Simulation summary

(1 0 1) Ti₃Ru₂ surface (P4/mmm, tetragonal), t_film = 11.9 Å by r2SCAN+rVV10 => E_vac − EF 3.87 eV
(1 1 0) RuPdGa₂ surface (P4/mmm, tetragonal), t_film = 6.5 Å by DFT (PBEsol) => E_vac − EF 4.84 eV
PdAu₈, (110) film, roughly 12 Å in thickness, a {100} face of the cubic parent, outermost gold substituted with copper by HSE06 hybrid DFT (remark: doubtful) => E_vac − EF 4.11 eV
MgRhZn (I4/mmm), (001) surface, 6.8 Å film by r2SCAN meta-GGA => E_vac − EF 3.92 eV
MoPt₅, (010) film, ~12 Å thick, outermost Pt replaced by Ni by r2SCAN meta-GGA => E_vac − EF 4.50 eV
(1 1 1) L12 TiIr₃ surface (Pm-3m, cubic), t_film = 11.1 Å by optB88-vdW => E_vac − EF 5.28 eV
(1 1 1) MnSb₂ surface (Pa-3, cubic), t_film = 11.2 Å by DFT (PBEsol) => E_vac − EF 4.55 eV
(1 0 1) CaZr₄Zn₅ surface (P4/mmm, tetragonal), t_film = 13.2 Å by AM05 => E_vac − EF 2.95 eV
(11-20) In₃AlN₄ surface (R-3m, rhombohedral), t_film = 4.8 Å by HSE06 hybrid DFT (remark: doubtful) => E_vac − EF 4.63 eV
WRu₂Si, (110) film, roughly 8 angstroms thick, using the ordered phase's crystallographic axes, outermost ruthenium atoms replaced by cobalt by optPBE-vdW => E_vac − EF 4.71 eV
(11-20) YNi₂CuGa₄ surface (R-3m, rhombohedral), t_film = 4.1 Å by r2SCAN+rVV10 => E_vac − EF 4.40 eV
(10-10) Zr₃RhPd₂Al₃ surface (P-62m, hexagonal), t_film = 18.5 Å by HSE06 hybrid DFT => E_vac − EF 3.68 eV
Sr₂Au₂Bi, (110) film, roughly 14 angstroms thick, using the ordered phase's crystallographic axes, outermost strontium atoms replaced by barium by HSE06 hybrid DFT (remark: doubtful) => E_vac − EF 1.90 eV
(1 1 0) BaCa₂Mg surface (P4/mmm, tetragonal), t_film = 11.1 Å by PBEsol+D3 => E_vac − EF 2.66 eV
(0 0 1) PdNi₂B surface (Cmcm, orthorhombic), t_film = 13.3 Å by r2SCAN meta-GGA => E_vac − EF 4.16 eV
(0 1 0) Hf₂ZrTiN₂ surface (Amm2, orthorhombic), t_film = 11.2 Å by DFT (PBEsol) => E_vac − EF 3.62 eV
(1 0 0) MnPd₂Ga surface (I4/mmm, tetragonal), t_film = 5.9 Å by r2SCAN meta-GGA => E_vac − EF 4.28 eV
(1 0 0) ScRh₂Si surface (I4/mmm, tetragonal), t_film = 8.2 Å by HSE06 hybrid DFT => E_vac − EF 3.84 eV
Nb2W2Mo (Fmm2), (010) surface, 6.8 Å film by r2SCAN meta-GGA => E_vac − EF 4.75 eV
Zr5Ga3, (101) film, about 7 Å thick, with Si for the outermost Ga by DFT (PBEsol) => E_vac − EF 3.66 eV
Pt3Ni (Pmmm), (110) surface, 6.6 Å film by DFT-LDA => E_vac − EF 5.77 eV
(0 0 1) Mg₄Co surface (C2/c, monoclinic), t_film = 3.9 Å by HISS (remark: doubtful) => E_vac − EF 3.26 eV
(1 1 0) RhAsS surface (P2₁3, cubic), t_film = 8.1 Å by SG4 (remark: doubtful) => E_vac − EF 4.40 eV
PtTa₂S₂Se₄, sheet by DFT-LDA => E_vac − EF 5.48 eV
La3AuAg3 (Imm2), (100) surface, 7.4 Å film by HSE06 hybrid DFT => E_vac − EF 2.96 eV
(1 1 0) Mo₂RuCu surface (P4mm, tetragonal), t_film = 4.5 Å by DFT (PBEsol) => E_vac − EF 4.67 eV
(0 1 0) Ag₂GaS₃ surface (Cc, monoclinic), t_film = 6.0 Å by HISS => E_vac − EF 7.05 eV
RuCu, (11-20) film, ~8 Å thick, outermost Ru replaced by Ir by DFT (PBEsol) => E_vac − EF 4.82 eV
(10-10) Zr₂MoB₆ surface (P6/mmm, hexagonal), t_film = 9.3 Å by r2SCAN meta-GGA => E_vac − EF 4.12 eV
TiSn₂TaS₈, sheet by DFT (PBEsol) => E_vac − EF 5.77 eV
(1 1 0) Pt₃Pd₂ surface (I4/mmm, tetragonal), t_film = 3.9 Å by DFT (PBEsol) => E_vac − EF 5.62 eV
(1 1 0) TaCuZn₂ surface (P4/mmm, tetragonal), t_film = 3.9 Å by r2SCAN meta-GGA => E_vac − EF 4.24 eV